gas-phase abstraction Co(Me-amd)2 + CH3 → Co(CH3NC(CH3)NCH2)(Me-amd) + CH4, Me-amd: N,N'-dimethylacetamidinate; ωB97X-D3(BJ); ΔS‡ for the triplet channel referenced to the isolated reactants (T = 298 K, p = 1 bar): -136.2 J/(mol K); change in zero-point energy on going from the free reactants to the triplet transition state: -0.5 kJ/mol
gas-phase abstraction Cu(P(CH3)3)(acac) + CH3 → Cu(CH3C(O)CHC(CH2)O)(P(CH3)3) + CH4, acac: acetylacetonate; ωB97X-D3(BJ); S(TS) − S(separated reactants) at 298 K and 1 bar on the doublet spin surface: -130.8 J/(mol K); vibrational zero-point component of Δ‡H on the doublet PES referenced to the separated reactants: -2.7 kJ/mol
gas-phase reaction Al(C2H5)(OH)2 + H2O → Al(OH)3 + C2H6; ωB97X-D3(BJ); singlet TS entropy relative to isolated reactants (T = 298 K, p = 1 bar): -147.9 J/(mol K); ΔZPE‡ (singlet, relative to separated reactants): -0.7 kJ/mol
gas-phase reaction WHF5 + H2 → WH2F4 + HF; ωB97X-D3(BJ); singlet TS entropy relative to isolated reactants (T = 298 K, p = 1 bar): -128.0 J/(mol K); ΔZPE‡ (singlet, relative to separated reactants): 15.8 kJ/mol
gas-phase reaction of Pt(CH2CHCH2)2 with HBr giving the oxidative-addition product PtH(CH2CHCH2)2Br; ωB97X-D3(BJ); singlet TS entropy relative to isolated reactants (T = 298 K, p = 1 bar): -134.2 J/(mol K); ΔZPE‡ (singlet, relative to separated reactants): 3.8 kJ/mol
gas-phase ligand exchange Ta((CH3)3CN)(N(CH3)2)3 + Al(CH3)3 → Ta((CH3)3CN)(N(CH3)2)2(CH3) + Al(N(CH3)2)(CH3)2; ωB97X-D3(BJ); singlet TS entropy relative to isolated reactants (T = 298 K, p = 1 bar): -244.7 J/(mol K); ΔZPE‡ (singlet, relative to separated reactants): 16.0 kJ/mol
gas-phase ligand exchange Hf(N(CH3)2)3Cp + Si2H6 → HfH(N(CH3)2)2Cp + CH3N(CH3)SiH2SiH3; ωB97X-D3(BJ); singlet TS entropy relative to isolated reactants (T = 298 K, p = 1 bar): -203.0 J/(mol K); ΔZPE‡ (singlet, relative to separated reactants): 12.9 kJ/mol
gas-phase silylation Mo((CH3)3CN)2Cl2 + SiH4 → Mo((CH3)3CN)2(SiH3)Cl + HCl; ωB97X-D3(BJ); singlet TS entropy relative to isolated reactants (T = 298 K, p = 1 bar): -148.0 J/(mol K); ΔZPE‡ (singlet, relative to separated reactants): -1.3 kJ/mol
the gas-phase protolysis In(CH3)3 + CH3CH2OH → In(CH3CH2O)(CH3)2 + CH4; ωB97X-D3(BJ); singlet TS entropy relative to isolated reactants (T = 298 K, p = 1 bar): -175.5 J/(mol K); ΔZPE‡ (singlet, relative to separated reactants): -5.1 kJ/mol
gas-phase reaction SiH2FI + HF → SiH2F2 + HI; ωB97X-D3(BJ); singlet TS entropy relative to isolated reactants (T = 298 K, p = 1 bar): -138.6 J/(mol K); ΔZPE‡ (singlet, relative to separated reactants): 4.3 kJ/mol
gas-phase reaction of Pt(CH3)2(CO)2 with Si2H6 giving the oxidative-addition product Pt(SiH3)2(CH3)2(CO)2; ωB97X-D3(BJ); singlet TS entropy relative to isolated reactants (T = 298 K, p = 1 bar): -180.7 J/(mol K); ΔZPE‡ (singlet, relative to separated reactants): 8.4 kJ/mol
the gas-phase abstraction TaCl5 + GeH3 → TaCl4 + GeH3Cl; ωB97X-D3(BJ); S(TS) − S(separated reactants) at 298 K and 1 bar on the doublet spin surface: -156.9 J/(mol K); vibrational zero-point component of Δ‡H on the doublet PES referenced to the separated reactants: 8.6 kJ/mol